tetragonal Cd3FeSe4 (P-4m2) by HSE06 -> theoretical energy band gap 1.77 eV
tetragonal BaBeF4 (barium beryllium fluoride) (I4_1/a) by r2SCAN0 -> theoretical energy band gap 11.14 eV
tetragonal ordered Cs0.2Rb0.8F (P4/m) by G0W0 with spin-orbit coupling -> theoretical energy band gap 10.28 eV
monoclinic HgSeS2 (C2) by HSE06 -> theoretical energy band gap 1.72 eV
triclinic ordered TeI0.75Cl0.25 (P-1) by HSE06 -> theoretical energy band gap 1.73 eV
monoclinic Li3BO3 (trilithium borate) (Cc) by HSE06 -> theoretical energy band gap 6.78 eV
rhombohedral RbBiHf2O6 (R3) by HSEsol -> theoretical energy band gap 4.89 eV
Rb2AgAuI6 (I4/mmm) by r2SCAN+rVV10 -> theoretical energy band gap 0.48 eV